BaPdPtSn₂ [I-4m2]
functional: DFT (r2SCAN)
NN Pd–Sn separation: 2.67 Å
NN Pt–Sn separation: 2.67 Å
NN Ba–Pd separation: 3.66 Å

Ca₂PuBr₆ [R-3]
functional: r2SCAN+rVV10
NN Ca–Br separation: 2.85 Å
NN Pu–Br separation: 3.01 Å